Simulation summary

triclinic ZrHfCl8 in P1, point defect Te_Cl (site 4 of 4), 1 in 24 / DFT (LDA) / net spin moment of the cell 1 μB / largest spin moment on one atom 0.347 μB